First-principles data

Calculations on cubic ordered Sc₀.₂₅In₀.₇₅N (P4̄3m) with PBE0 (remark: doubtful: it includes the strain energy of another functional's geometry) yield a ΔH_mix relative to ScN (F4̄3m) and InN (F4̄3m) of -1.008 meV atom⁻¹.